Computed values

m-HfO₂, Ta interstitial defect (Taᵢ), charge +3, atom: Ta with 7 O at 2.03 to 2.35 Å and 1 Hf at 2.52 Å, part of the defect | PBEsol ΔSCF on r²SCAN geometries (remark: such values missed their lab check, which had only other elements; the ground state's spin is unsure; the frozen core may make Ta's shifts 10 to 20% too large) | core-level Ta 4f binding-energy shift (relative to Ta on Hf's site at charge +1) -1.73 eV